DFT results

Calculations on CaV2O4 (space group Pnma) with r²SCAN yield a bulk modulus K of 184 GPa.